| Crystal | System | Method | Average Bader charge of 3 Ge atoms 2.2 Å from the defect center [e] | Bader charge of one Ge atom 2.6 Å from the defect center [e] | Average Bader charge of 6 Ge atoms 3.9 Å from the defect center [e] | Bader charge of one Ge atom 4.0 Å from the defect center [e] | Average Bader charge of 3 Ge atoms 4.1 Å from the defect center [e] |
|---|---|---|---|---|---|---|---|
| diamond-cubic germanium | N–H defect pair (N_Ge–H_i), at the measured lattice, charge 0 | r2SCAN | 0.38 | -0.12 | -0.01 | -0.01 | -0.01 |